First-principles data

DFT-r2SCAN gives KPuO5P (space group C2/c, monoclinic) a valence band effective density of states N_v at room temperature of 9.6e+20 cm^-3, a valence-band separation E_v1 − E_v2 within the VBM spin channel of 0.18 eV and an E_VBM − E_VBM(opposite spin) of 1.60 eV.

r2SCAN+rVV10 shifted to the HSE06 gap gives C5H6N2S (space group C2/c, monoclinic) a n(0) of 1.94, an ε_inf of 3.74, a 589 nm refractive index of 2.04, a birefringence Δn at long wavelengths of 0.396, a birefringence at a wavelength of 589 nm of 0.515 and an Abbe number of 11.

DFT-r2SCAN predicts that rhombohedral potassium iodate (space group R3m, rhombohedral) has an electron DOS effective mass of 0.89 m_0, a conduction-band effective DOS at room temperature of 2.1e+19 cm^-3, an energy difference between the first and second conduction bands of 0.00 eV, an effective mass of holes of 0.80 m_0, a hole DOS effective mass of 0.77 m_0 and a valence band effective density of states N_v at room temperature of 1.7e+19 cm^-3.

DFT-r2SCAN predicts that NbInF6 (space group R-3, rhombohedral) has a ∂E_g/∂p of -295 meV/GPa, a computed dE_g/d ln V of 2.11 eV, a computed volume deformation potential of the minimum direct band gap of 2.11 eV and a bulk modulus (K) of 7.2 GPa.

DFT-r2SCAN predicts that Pd3Mg2Si (space group R-3m, rhombohedral) has a shear modulus of 59.3 GPa, a Young's modulus of elasticity of 155 GPa, a Poisson's coefficient ν of 0.30, a volumetric mass density of 6.86 g/cm^3, a bulk modulus (K) of 131 GPa and an A_U of 0.45.

DFT-r2SCAN gives Zn2AuZr (space group Cmcm, orthorhombic) a real part of the dielectric function at 633 nm of 1.5 and an ε_2 at 633 nm of 24.

DFT-r2SCAN predicts that double perovskite tricalcium tungstate has a second-order elastic constant C46 of -6.2 GPa.

DFT-r2SCAN predicts that GaRuMnV (space group F-43m, cubic) has a shortest Mn–Ga distance of 2.58 Å, a shortest V–Mn distance of 2.58 Å and a shortest V–Ru distance of 2.58 Å.